1. Rb5CuBiAs [R3m]: SevenNet-l3i5 (machine-learned potential) bulk modulus 14 GPa
2. intermetallic Ba4Sr6NiPd [Pmmm]: MACE-MPA-0 (machine-learned potential) bulk modulus 14 GPa
3. intermetallic Cr2Ni2AgAu3 [Fmmm], cell parameters taken from Cr2Pd2AgAu3: DFT-PBEsol bulk modulus 110 GPa
4. V4Cu [Fmmm], at 12 GPa: DFT-r2SCAN bulk modulus 234 GPa
5. ordered Ba0.5Sr0.5LiSb [P-3m1]: PET-MAD-S 1.6 (machine-learned potential) bulk modulus 32 GPa
6. intermetallic Ta2MoFe [Fm-3m]: DFT-PBEsol bulk modulus 249 GPa
7. Mg6SnSiO2 [P4/mmm]: DFT-r2SCAN bulk modulus 85 GPa
8. intermetallic Hf5MoIr4 [P4/mmm]: DFT-r2SCAN bulk modulus 207 GPa